Crystal  Space group  Method  Bulk modulus under hydrostatic pressure [GPa]
Li3BiBrCl5  P1  r2SCAN, under hydrostatic pressure  24
Li₅OBr₃  Immm, No. 71  r2SCAN, under hydrostatic pressure  33